First-principles data

| Crystal | Symmetry | System | Theory | Net moment [μB/atom] |
|---|---|---|---|---|
| orthorhombic Zn₃MnO₄ | Pmmm | - | PBEsol+SOC | 0.00 |
| TiFeN | P4/nmm | - | SCAN | 0.86 |
| monoclinic C₁₆H₂₄Br₄CuN₂ | C2 | keeping the C₁₆H₂₄Cl₄CuN₂ lattice | TPSSh | 0.02 |
| rhombohedral manganese ditelluride | R3̄m | biaxially strained by -2.4% in the (0001) plane | rMS-RPBEl | 1.02 |